DFT results

| crystal | symmetry | case | method | surface energy γ [J/m^2] |
|---|---|---|---|---|
| Li₃GdAs₂ | P3̄m1 | (011̄2) face | r²SCAN | 0.76 |